formula  space group  case  functional  remark  result
bare (110)-oriented molybdenum surface  -  C atom (bonded to H, 2 C and Ni) of intact adsorbed NiCp2, coverage 0.89 × 10¹⁴ cm⁻²  r2SCAN on r2SCAN+rVV10 geometries  partly dissociated, with a bond stretched by over 18%; at best metastable, as a reacted form is lower  Bader charge of C (ground state) -0.11 e; Bader charge of C (with the core hole, counting its charge) -1.21 e; adsorbate's gain of Bader electrons with the core hole (which overstates the charge transfer) 0.93
the aqueous cleavage of the Si-N bond of Si(OSi(OH)3)(OH)2-NHSiH3 (a cluster model of nitride with silica on it) by HO2⁻ (keeping its O-O bond)  -  3 further explicit waters, etchant at 1 mol/L, associative path  PBE0-D3(BJ)/SMD//B3LYP-D4  this method missed its lab check; the change with temperature is unreliable; ωB97M-V's Si-N barriers are far below those from measured etch rates  log10 of the Eyring rate per bond in s⁻¹ (80 °C, 1 mol/L of etchant) 6.2
one Mn adatom at the A step of Re(0001), the step with a square microfacet  -  -  PBEsol  the same calculation in r2SCAN+rVV10 missed its lab check on metal adatoms; functionals disagree on its spin  adsorption energy at the step's foot, from the free atom (negative if bound) -4.717 eV
W substituting for Si at the coincidence interface of C54 TiSi2(001) with Si-terminated 3C-SiC(111)  -  one solute atom per 0.59 nm², matched at 3:7 surface cells, rotated by 10.7°, SiC strained by 1.6% and 1%, with a the shortest axis and c the longest  RPBE  the same calculation in r2SCAN missed its lab check; an idealized interface, with no sites tried inside the SiC; includes a transfer of charge that parted faces wouldn't have  Rice-Wang change in the work of separation per solute atom (negative if embrittling) (solute on the SiC fracture surface) 3.35 eV
gaseous c-Si6H12  -  name: cyclohexasilane  binary-encounter-Bethe (BEB) theory on G0W0 levels//ωB97X-D3(BJ)  not checked against measurements  electron-impact ionization rate coefficient (Maxwellian electrons, kT = 2 eV) 9.8e-16 m³/s; electron-impact ionization rate coefficient (Maxwellian electrons, kT = 3 eV) 7.8e-15 m³/s; electron-impact ionization rate coefficient (Maxwellian electrons, kT = 5 eV) 4.8e-14 m³/s; electron-impact ionization rate coefficient (Maxwellian electrons, kT = 10 eV) 2.3e-13 m³/s
Hf(CpH) adsorbed on Hf/N-terminated HfN(100)  -  -  rev-vdW-DF2  this method missed its lab check; some starts fell apart, so it may be short-lived  formation energy (against Hf(s), CH4(g) and H2(g)) 5.49 eV
gaseous GeH3(iPr)  -  name: isopropylgermane  G0W0@ωB97X-D3(BJ)//ωB97X-D3(BJ)  -  binding energy of occupied level 7 (counted from the highest, with levels of like energy grouped) 15.0 eV; binding energy of occupied level 8 (counted from the highest, with levels of like energy grouped) 15.7 eV; binding energy of occupied level 9 (counted from the highest, with levels of like energy grouped) 17.9 eV; binding energy of occupied level 10 (counted from the highest, with levels of like energy grouped) 19.7 eV
gaseous Pt(CO)2(SMe2)  -  name: dicarbonyl(dimethyl sulfide)platinum  G0W0@ωB97X-D3(BJ)//ωB97X-D3(BJ)  not checked against measurements  binding energy of occupied level 13 (counted from the highest, with levels of like energy grouped) 16.0 eV; binding energy of occupied level 14 (counted from the highest, with levels of like energy grouped) 16.0 eV; binding energy of occupied level 15 (counted from the highest, with levels of like energy grouped) 16.3 eV; binding energy of occupied level 16 (counted from the highest, with levels of like energy grouped) 18.4 eV; binding energy of occupied level 17 (counted from the highest, with levels of like energy grouped) 18.7 eV; binding energy of occupied level 18 (counted from the highest, with levels of like energy grouped) 20.5 eV
aqueous [Ce(C7H5O2)(H2O)7]²⁺  -  capped square antiprismatic, doublet, ligand bound by 2 carboxyl O; ligand, in any protonation state: benzoate  ωB97M-V/SMD//B3LYP-D4 with 12 explicit outer waters  -  total intrinsic atomic orbital charge on the outer waters 0.42 e
SiO2-covered 4H-SiC(1-100)  -  C atom (bonded to 4 Si at 1.84 to 1.89 Å; 1.9 Å from the defect's centre; 0.3 Å into the 4H-SiC from the interface) at a Si dangling bond (backed by three C) (charge 0; spin moment 1 μB; 0.3 Å into the 4H-SiC from the interface) in a stack  r2SCAN ΔSCF on HSE06 geometries  atoms' shifts narrowly missed their lab check; one small model of the interface; the mean of any spin-split line  core-level C 1s binding-energy shift (relative to the mean line inside the 4H-SiC without the defect) 0.17 eV
anatase TiO2  I41/amd  Ni on Ti's site, charge -2, spin 1, about D2d symmetry, nucleus: Ti with 6 O at 1.86 to 2.03 Å, 2.99 Å from the atom with the most spin, mean of 4 alike  PBEsol on HSE06 geometries  not checked against measurements  quadrupole coupling eQVzz/h of ⁴⁷Ti -8.50 MHz
the reaction Ru(cyclo[C(CHCH3)CHCHCHCH])* → Ru* + cyclo[C(CHCH3)CHCHCHCH]* on Ru(0001)  -  -  harmonic transition-state theory on r2SCAN+rVV10//rev-vdW-DF2  the same calculation in rev-vdW-DF2 missed its lab check on barriers; an adsorbate's ring lies on the surface, and has nearly left its metal; the barrier may be too low, as DFT didn't follow the whole path  log10 of the forward rate constant in s⁻¹ (200 °C) 8.0; log10 of the forward rate constant in s⁻¹ (300 °C) 8.9; log10 of the forward rate constant in s⁻¹ (400 °C) 9.5
4H-SiC  -  complex of a substitutional phosphorus impurity at the silicon site and a vacant silicon site (PSi–VSi), Si(h) and Si(k) sites, total magnetization 1 μ_B (q = -2) and 0 μ_B (q = -3)  r2SCAN  -  mass-weighted displacement ΔQ between the charge states (-2/-3) 0.66 amu^½ Å; largest displacement of an atom between the charge states (-2/-3) 0.06 Å
amorphous In-Ga-Zn oxide (In:Ga:Zn = 1:4:1)  -  Ga atom (bonded to 4 O; 3.21 Å from the defect) at an O vacancy (charge +2; the missing O was bonded to 1 Ga and 2 Zn; nearest metals Ga at 2.2 Å, Zn at 2.4 Å, Zn at 2.6 Å, Ga at 3.2 Å and Ga at 3.5 Å)  r2SCAN  such values missed their lab check; a learned potential made the glass; includes a lasting rearrangement of the glass  quadrupole coupling C_Q of ⁷¹Ga -15.0 MHz; field-gradient asymmetry η 0.72
O_i near Al2O3/Ga-terminated GaAs(001)  -  2.4 Å into the GaAs from interface 2, the lower cation-terminated (001) face of GaAs against Al2O3, bonded to 1 As + 1 Ga at charge 0, bonded to 4 Ga at charge -2, Fermi level at the VBM of GaAs, against O2 molecules  r2SCAN  one site in one model; not checked against measurements  formation energy (charge 0) -1.59 eV
β-Si3N4  P63/m, hexagonal  complex of a substitutional carbon impurity at the nitrogen site and a substitutional magnesium impurity at the silicon site (CN–MgSi), charge 0, spin 1/2, on the N site with 3 Si at a mean 1.73 Å, about C1 symmetry, nucleus: Si with 4 N at 1.71 to 1.89 Å, 2.68 Å from the atom with the most spin  DD-PBE0 on HSE06 geometries  -  net spin on the atom (in its Voronoi cell) 0.010 electrons
interstitial molecular N2 in low-density amorphous InGaZnO4 (ρ = 5.53 g/cm³)  -  mean across sites adjacent to voids  HISS + transition-state theory with r2SCAN prefactors  a learned potential made the glass; not checked against measurements; a lower hop is often missed; one hop doesn't show how mobile it is  log10 of the lowest-barrier hop's rate per second (charge 0, N2 moves to another place, at 100 °C) -14.6; log10 of the lowest-barrier hop's rate per second (charge 0, N2 moves to another place, at 250 °C) -7.2; log10 of the lowest-barrier hop's rate per second (charge 0, N2 moves to another place, at 400 °C) -3.1
subsurface O_i below TiN(100)  -  1.4 oxygen atoms per nm², in the most stable of the sites lying up to 2.15 Å under the surface  RPBE on rescaled rev-vdW-DF2 geometries  the same calculation in rev-vdW-DF2 missed its lab check on pure metals; a host atom moved far off its site  absorption energy (O taken from gaseous H2O minus H2, negative if exothermic) 2.95 eV; energy relative to O on the surface 3.40 eV
cubic Y2O3  Ia-3, cubic  complex of a substitutional germanium impurity at the yttrium site and a substitutional silicon impurity at the yttrium site (GeY–SiY), charge 0, C1 symmetry, local vibrational mode: the 3rd highest of 4, mainly a stretch of O-Si  RPBE at r2SCAN's lattice  its lab check passed, but had no case like this  harmonic wavenumber 746 cm-1
[Au(C2HO4)(H2O)](aq)  -  linear, singlet, ligand bound by 1 carboxyl O, protonated at carboxyl O; ligand, in any protonation state: oxalate  B3LYP-D4/C-PCM with no outer waters  -  highest harmonic wavenumber 3776 cm-1
surface step Al(CH3)3(ads) → Al(CH3)2(ads) + CH3(ads) on Al/Ir-terminated IrAl(110) with a preadsorbed CH3 coverage of 7.8 nm⁻²  -  lateral cell area: 1.02 nm²  optB88-vdW//rev-vdW-DF2  the same calculation in rev-vdW-DF2 missed its lab check on clean surfaces' barriers; an adsorbed state may be short-lived; the surface itself rearranges; the layer rearranges into a higher form than its reference, and a lower one may exist; getting through the layer probably has a higher barrier; no saddle was found on the path  energy of the proposed path's top above the adsorbed reactant 1.87 eV; energy of the proposed path's top above the separately adsorbed products 0.41 eV
cubic Pd  Fm-3m, cubic  argon interstitial defect (Ar(i)), Ar on the Pd site with that Pd pushed off-site, p(Ar) = 1 bar, provided no compound forms  r2SCAN  not checked against measurements; run without spin, though r2SCAN would give the crystal moments; the small cell strains the interstitial, raising its energy  log10 of the solubility in Ar atoms per host atom (100 °C) -118.6; log10 of the solubility in Ar atoms per host atom (400 °C) -68.0; log10 of the solubility in Ar atoms per host atom (800 °C) -44.5
AlH3 adsorbed on Al-terminated D023-ZrAl3(110)  -  -  detailed balance with unit sticking on RPBE//rev-vdW-DF2  the same calculation in rev-vdW-DF2 missed its lab check on binding energies  log10 of the desorption rate constant in s⁻¹ (200 °C) -2.1; log10 of the desorption rate constant in s⁻¹ (300 °C) 1.1; log10 of the desorption rate constant in s⁻¹ (400 °C) 3.3
amorphous Ga2O3 (a-Ga2O3)  -  O atom (bonded to 3 Ga; 3.93 Å from the defect) at an O vacancy (charge 0; the missing O was bonded to 3 Ga; nearest metals Ga at 1.4 Å, Ga at 1.6 Å, Ga at 2.3 Å, Ga at 3.1 Å and Ga at 3.6 Å)  LAK on r2SCAN geometries  such values missed their lab check; a learned potential made the glass  quadrupole coupling C_Q of ¹⁷O 5.01 MHz